formula; case; method; remark; onset of the O K-edge absorption (where the cross-section reaches 0.25 Mb) [eV]; centroid of the O K-edge absorption (over 528 to 548 eV) [eV]; peak energy of the O K-edge absorption (1st of 3 peaks) [eV]; peak energy of the O K-edge absorption (2nd of 3 peaks) [eV]; peak energy of the O K-edge absorption (3rd of 3 peaks) [eV]
am-InGaZnO4; O atom (neighbours Ga at 1.82 Å (which has 4 O), Zn at 1.93 Å (4 O), In at 2.11 Å (5 O)), defect-free, quenched sample 4, 1 eV broadening, energy scale calibrated to ZnO's measured peak; r2SCAN with a full core hole; "such values missed their lab check; a learned potential made the glass"; 532.14; 538.62; 535.5; 542.3; 545.0